Simulation summary

| Formula | Theory | Calculated least direct gap [eV] | Density [g/cm³] | experiment |
|---|---|---|---|---|
| rhombohedral AlBiO3 | hybrid DFT (HSE06) | 4.22 | 8.49 | density = 8.201 g/cm³ (perovskite, from unit-cell volume) |